Computed values

Q: What does PBEsol give for ScCuSnS<sub>3</sub> (Cmc2<sub>1</sub>, no. 36)?
A: The harmonic mean of the directional hole effective masses is 0.720 mₑ, the modulus of rigidity (Hill average) is 34.61 GPa, the E<sub>Hill</sub> is 80.10 GPa, the VRH Poisson's ratio is 0.157, the polycrystalline P-wave velocity is 4.269 km/s and the S-wave velocity of the polycrystalline material is 2.723 km/s.

Q: What does r2SCAN give for CuInGa<sub>4</sub>Se<sub>8</sub> (P-42m, no. 111)?
A: The harmonic mean of the directional hole effective masses is 1.139 mₑ.

Task: estimate the TASK result for TlSrSCl (R3m, no. 160).
Answer: harmonic mean of the directional hole effective masses 1.078 mₑ

Q: What does r2SCAN give for Ca4MgSe5 (R-3m)?
A: The harmonic mean of the directional hole effective masses is 0.485 mₑ.

Task: estimate the AM05 result for NaLi2As (Fm-3m).
Answer: harmonic mean of the directional hole effective masses 0.273 mₑ

Task: estimate the LDA result for MgSn<sub>2</sub>S<sub>2</sub>Se (I4/mmm, no. 139).
Answer: harmonic mean of the directional hole effective masses 0.165 mₑ and median of the optical transition energies 2.681 eV

Q: What does LDA give for VNIBr<sub>3</sub> (P-1, no. 2) (remark: doubtful)?
A: The harmonic mean of the directional hole effective masses is 1.579 mₑ.

Q: What does TASK give for NaYSSe (R3m, no. 160)?
A: The harmonic mean of the directional hole effective masses is 0.654 mₑ.